First-principles data

formula & space group & case & functional & density of states within about 0.4 eV of the Fermi level [states/eV per atom] \\
\hline
hafnium lead arsenide (Hf$_6$PbAs$_2$) & P3 & keeping the Hf$_6$GeAs$_2$ lattice & r2SCAN meta-GGA & 0.413 \\